Calculated properties

| formula | symmetry | system | theory | remark | γ_surf [J/m²] | observed |
|---|---|---|---|---|---|---|
| OsSnS | Pmn2_1 | (100) slab, 4.6 Å thick film | DFT-PBEsol | - | 1.56 | - |
| TiIrSi2 | Pmn2_1 | (100) slab, 7.8 Å thick film | DFT-PBE | doubtful: it includes the strain energy of another functional's geometry | 1.26 | - |
| AgCuBr2 | R3m | (11-20) surface, 8.4 Å film | PBE+U | doubtful: it includes the strain energy of another functional's geometry | 0.05 | - |
| Ta2NbN3 | Ima2 | (010) slab, 8.9 Å thick film | MACE-MPA-0 (machine-learned potential) | - | 2.22 | - |
| ScNbB2 | Pmn2_1 | (100) slab, 6.3 Å thick film | DFT-PBE | - | 2.54 | - |
| zinc telluride | F-43m | (110) slab, 6.6 Å thick film | PBE+D3(BJ) | doubtful: it includes the strain energy of another functional's geometry | 0.47 | surface energy 0.56 J/m² ((110) face, fracture energy, fracture experiments) |
| rock-salt tantalum(IV) carbide | Fm-3m | (110) slab, 11.1 Å thick film | DFT-PBE | - | 3.25 | TaC (phase not stated): mean surface energy 1.29 J/m² (1373 K) |
| In2GaPAs2 | P3m1 | (11-20) surface, 8.4 Å film | DFT-PBEsol | doubtful: it includes the strain energy of another functional's geometry | 0.58 | - |
| WZ gallium monoarsenide | - | (10-10) slab, 7.0 Å thick film | DFT-PBEsol | doubtful: it includes the strain energy of another functional's geometry | 0.57 | GaAs (F-43m): surface energy 0.87 J/m² ((110) face, fracture energy, fracture experiments) |
| wurtzite cadmium monosulfide | - | (10-10) slab, 14.3 Å thick film | DFT-PBEsol | - | 0.40 | - |
| MnCoB4 | Pmm2 | (110) slab, 7.1 Å thick film | DFT (LDA) | doubtful: it includes the strain energy of another functional's geometry | 2.77 | - |
| beta-brass (CuZn) | Pm-3m | (110) surface, 6.2 Å film | PBE+D3 | doubtful: it includes the strain energy of another functional's geometry | 1.75 | - |